| crystal | symmetry | functional | average net Bader charge per Na atom [e] | average net Bader charge per Li atom [e] | average net Bader charge per S atom [e] |
|---|---|---|---|---|---|
| tetragonal sodium lithium sulfide (NaLiS) | P4/nmm, no. 129 | r²SCAN | 0.85 | 0.87 | -1.71 |